First-principles data

Crystal & Case & Method & Remark & Result \\
\hline
amorphous Ga-Zn mixed oxide with a molar Ga-to-Zn ratio of 5:1 & H atom (neighbours Zn at 1.93 Å (which has 4 O), Ga at 2.16 Å (4 O); nearest O at 2.29 and 2.40 Å) with the most spin in its sphere at interstitial H (charge 0; as H on metal; nearest metals Zn at 1.9 Å, Ga at 2.2 Å, Ga at 2.8 Å, Ga at 2.9 Å and Ga at 3.0 Å) & LAK on r²SCAN geometries & a learned potential made the glass; this form is never the stable one in HSE06 & one-third of the trace of the ¹H hyperfine tensor 1181 MHz; smallest-magnitude principal value of the ¹H hyperfine tensor 1175 MHz; intermediate-magnitude principal value of the ¹H hyperfine tensor 1179 MHz; principal value of A(¹H) with the largest magnitude 1187 MHz \\
amorphous In-Zn oxide (In:Zn = 1:1) & In atom (with a share of the trapped electrons; neighbours O at 2.16, 2.17 and 2.17 Å; nearest metal In at 2.93 Å; 3.91 Å from the defect) at interstitial H (charge -1; as a hydroxyl; nearest metals Zn at 2.5 Å, Zn at 2.5 Å, Zn at 2.6 Å, In at 2.6 Å and In at 2.6 Å) & r²SCAN ΔSCF & not checked against measurements; a learned potential made the glass; metals trap two of the electrons, and in HSE06 such forms are almost never as stable as charge +1; without the cell's charged background, about 0.2 eV higher per unit of positive charge & In 3d core-level binding energy shift relative to the In average in the defect-free film -0.08 eV \\